Compound  Space group  System  Method  Remark  Vacuum work function [eV]  lab value
TiMoGe2  P-6m2  (010) surface, 7.6 Å film  DFT (PBE)  -  3.99  -
Pd6GeSi2  P-62m, #189  (10-10) facet, 11.3-Å-thick slab  optB88-vdW  -  4.75  -
RuIr  -  film, in (0001) orientation,, ~9 Å slab cut parallel to {0001} of the hexagonal parent structure, with Rh occupying the outermost Ir sites  DFT (LDA)  -  5.49  -
ordered Hf0.25Ti0.75N  P4/mmm, #123  (110) facet, 6.5-Å-thick slab  DFT (PBE)  -  2.65  -
CoNi2Si6  P-3m1  (11-20) surface, 3.8 Å film  WC  -  4.48  -
MoP  P-6m2  (11-20) surface, 8.0 Å film  DFT (PBE)  -  4.55  -
FeAsS  P21/c  (001) surface, 7.9 Å film  PW91  doubtful  4.80  -
4H-Cu  -  (0001) facet, 6.2-Å-thick slab  DFT (PBEsol)  doubtful: the k-mesh, or the interpolation on it, may be too coarse  4.88  Cu (phase not stated): work function 4.65 eV (polycrystal or average over low-index faces)
BaHg  Pm-3m  (110) surface, 8.7 Å film  DFT (r2SCAN)  -  2.53  -
InCo  Pm-3m  (110) surface, 13.0 Å film  DFT (PBEsol)  -  4.67  -
MoReS3Se  Pm  sheet, 3 layers  DFT (LDA)  doubtful  4.39  -
MoTe2  -  isolated sheet  DFT (LDA)  -  4.67  -
RuC2  Pmmn, #59  (100) facet, 5.1-Å-thick slab  DFT (PBEsol)  doubtful: the cells may differ in a second way, such as a distortion that only some of them made, so their differences needn't come from the stated change  4.73  -
Hf2TiN3  C2/m, #12  (100) facet, 13.2-Å-thick slab  DFT (PBEsol)  -  2.57  -
ScInNb2S4Se4  Cm, #8  isolated sheet, 1L  r2SCAN+rVV10  -  5.66  -
AlB2-type TiB2  P6/mmm  (11-20) surface, 7.5 Å film  DFT (r2SCAN)  -  4.65  TiB2 (P6/mmm): work function 4.1 eV (298 K)
TiRu2Cu  P4/mmm  (110) surface, 6.5 Å film  DFT (r2SCAN)  -  4.77  -
B2 MgAu  Pm-3m, #221  (110) facet, 4.6-Å-thick slab  DFT (PBEsol)  -  3.95  -
WAl5  P6_322, #182  (10-10) facet, 4.3-Å-thick slab  revPBE  -  4.19  -
BaSi2  -  (11-20) film, about 10 Å thick  rev-vdW-DF2  -  3.27  -
Ru3Pt  Imm2  (100) surface, 6.8 Å film  DFT (LDA)  -  4.98  -
TiWRuCu  P4mm, #99  (110) facet, 4.4-Å-thick slab  DFT (r2SCAN)  -  4.12  -
Cr3Se4  C2/m, #12  (001) facet, 11.2-Å-thick slab  DFT (PBEsol)  -  4.85  -
φ-AgIn2  -  (101) facet, 11.1-Å-thick slab  DFT (r2SCAN)  -  4.07  -
MoIrCuAl6  I4mm, #107  (100) facet, 8.0-Å-thick slab  DFT (PBE)  -  4.35  -
PdPtSn8  C222, #21  (100) facet, 9.6-Å-thick slab  DFT (r2SCAN)  -  4.41  -
ordered In0.5Ga0.5Bi  P4_2/nmc, #137  (001) facet, 9.9-Å-thick slab  DFT (PBE)  -  4.42  -
Nb2AlC MAX phase  P63/mmc  (10-10) surface, 8.1 Å film  DFT (PBE)  -  4.14  -
TaNbAsP  Pc  (010) surface, 4.8 Å film  DFT (PBE)  -  4.57  -
TiTaCo2Si2  Pmn2_1, #31  (100) facet, 7.3-Å-thick slab  DFT (PBEsol)  -  4.61  -
Ta2PdSe6  C2/m, #12  isolated sheet, 2 layers thick  r2SCAN+rVV10  -  5.16  -
NbMoB4  P6/mmm  (11-20) surface, 6.2 Å film  DFT (PBE)  -  5.12  -